First-principles data

[r2SCAN] AcCoC2 in Amm2: mean Bader charge (Ac) = 1.80 e, mean Bader charge (Co) = 0.10 e, mean Bader charge (C) = -0.95 e
[r2SCAN+rVV10] CsLa2CuS4 in Cmcm, No. 63: mean Bader charge (Cs) = 0.79 e, mean Bader charge (La) = 1.89 e, mean Bader charge (Cu) = 0.46 e, mean Bader charge (S) = -1.26 e
[r2SCAN] MnAs4 in C2/m: mean Bader charge (Mn) = 0.92 e, mean Bader charge (As) = -0.23 e
[r2SCAN] AcCrOSe2 in C2/m, No. 12: mean Bader charge (Cr) = 1.37 e, mean Bader charge (Ac) = 2.14 e, mean Bader charge (O) = -1.39 e, mean Bader charge (Se) = -1.06 e
[r2SCAN+U] brannerite UTi2O6: mean Bader charge (U) = 2.69 e, mean Bader charge (Ti) = 2.39 e, mean Bader charge (O) = -1.25 e
[r2SCAN] TiVB4 in Immm: mean Bader charge (Ti) = 1.53 e, mean Bader charge (V) = 1.30 e, mean Bader charge (B) = -0.71 e
[r2SCAN] Ca3Y3N5 in P-1, No. 2: mean Bader charge (Ca) = 1.41 e, mean Bader charge (Y) = 1.89 e, mean Bader charge (N) = -1.98 e
[r2SCAN] RhIr in P4/mmm, No. 123: mean Bader charge (Rh) = 0.11 e, mean Bader charge (Ir) = -0.11 e
[r2SCAN+rVV10] Li2HgGa2Cl6 in P-1, No. 2: mean Bader charge (Li) = 0.91 e, mean Bader charge (Hg) = -0.01 e, mean Bader charge (Ga) = 1.16 e, mean Bader charge (Cl) = -0.69 e
[r2SCAN] Ba2InNbO6 in P4/mmm: mean Bader charge (Ba) = 1.59 e, mean Bader charge (In) = 1.96 e, mean Bader charge (Nb) = 2.84 e, mean Bader charge (O) = -1.33 e
[r2SCAN] Sc8Fe2Au in C2/m, No. 12: mean Bader charge (Sc) = 1.17 e, mean Bader charge (Fe) = -3.13 e, mean Bader charge (Au) = -3.11 e
[r2SCAN] BaAuInGa2 in Imm2: mean Bader charge (Ba) = 1.27 e, mean Bader charge (Au) = -1.12 e, mean Bader charge (In) = 0.15 e, mean Bader charge (Ga) = -0.15 e
[r2SCAN] Ra2AmSbO6 in R-3m, No. 166: mean Bader charge (Ra) = 1.62 e, mean Bader charge (Am) = 2.05 e, mean Bader charge (Sb) = 3.00 e, mean Bader charge (O) = -1.38 e
[r2SCAN] Sr2Ni3Si2 in Pmma: mean Bader charge (Sr) = 1.29 e, mean Bader charge (Ni) = -0.52 e, mean Bader charge (Si) = -0.50 e
[r2SCAN] V5Cr4Au in P4/mmm: mean Bader charge (V) = 0.56 e, mean Bader charge (Cr) = -0.41 e, mean Bader charge (Au) = -1.16 e
[r2SCAN] TlBi3V2O10 in P1, No. 1: mean Bader charge (Tl) = 0.80 e, mean Bader charge (Bi) = 2.01 e, mean Bader charge (V) = 2.24 e, mean Bader charge (O) = -1.13 e
[r2SCAN] Chevrel phase LiMo6Se8 in R-3, No. 148: mean Bader charge (Li) = 0.92 e, mean Bader charge (Mo) = 0.86 e, mean Bader charge (Se) = -0.76 e
[r2SCAN] Y3Zn8 in Immm, No. 71: mean Bader charge (Y) = 1.65 e, mean Bader charge (Zn) = -0.62 e
[r2SCAN] ZrFe6Al6 in Immm, No. 71: mean Bader charge (Zr) = 1.43 e, mean Bader charge (Fe) = -1.27 e, mean Bader charge (Al) = 1.03 e
[r2SCAN+rVV10] LiTlCeSe3 in P2_1/m, No. 11: mean Bader charge (Li) = 0.87 e, mean Bader charge (Tl) = 0.60 e, mean Bader charge (Ce) = 1.83 e, mean Bader charge (Se) = -1.10 e
[r2SCAN+rVV10] Bi3O4F in C2/m, No. 12: mean Bader charge (Bi) = 1.90 e, mean Bader charge (O) = -1.22 e, mean Bader charge (F) = -0.83 e
[r2SCAN] Mg5RhPd6 in Immm, No. 71: mean Bader charge (Mg) = 1.59 e, mean Bader charge (Rh) = -0.59 e, mean Bader charge (Pd) = -1.22 e
[r2SCAN] FeCuSb in P4/nmm, No. 129: mean Bader charge (Fe) = 0.28 e, mean Bader charge (Cu) = -0.11 e, mean Bader charge (Sb) = -0.18 e
[r2SCAN] Nb2WRh in P4/mmm, No. 123: mean Bader charge (Nb) = 0.94 e, mean Bader charge (W) = -0.69 e, mean Bader charge (Rh) = -1.20 e
[r2SCAN] La3Pd4Al7 in C2/m, No. 12: mean Bader charge (La) = 1.41 e, mean Bader charge (Pd) = -2.29 e, mean Bader charge (Al) = 0.70 e
[r2SCAN] TiVGaC in P-6m2, No. 187: mean Bader charge (Ti) = 1.47 e, mean Bader charge (V) = 1.24 e, mean Bader charge (Ga) = -0.80 e, mean Bader charge (C) = -1.91 e
[r2SCAN] Ag2AuIn in I-4m2, No. 119: mean Bader charge (Ag) = -0.01 e, mean Bader charge (Au) = -0.61 e, mean Bader charge (In) = 0.63 e
[r2SCAN] Ca5Sn2Sb in I4/mcm: mean Bader charge (Ca) = 1.32 e, mean Bader charge (Sn) = -1.98 e, mean Bader charge (Sb) = -2.26 e
[r2SCAN] Ag2BiV3S6 in P-62m, No. 189: mean Bader charge (Ag) = 0.21 e, mean Bader charge (Bi) = 0.41 e, mean Bader charge (V) = 1.45 e, mean Bader charge (S) = -0.86 e
[r2SCAN] Th6Mn23-type Y6Fe23: mean Bader charge (Y) = 1.45 e, mean Bader charge (Fe) = -0.37 e
[r2SCAN+rVV10] Cs2Th(SH)2S2 in P-1, No. 2: mean Bader charge (Cs) = 0.82 e, mean Bader charge (Th) = 2.37 e, mean Bader charge (H) = -0.05 e, mean Bader charge (S) = -0.98 e
[r2SCAN+rVV10] La4SnAsSe2 in P2/m, No. 10: mean Bader charge (La) = 1.59 e, mean Bader charge (Sn) = -1.74 e, mean Bader charge (As) = -1.76 e, mean Bader charge (Se) = -1.42 e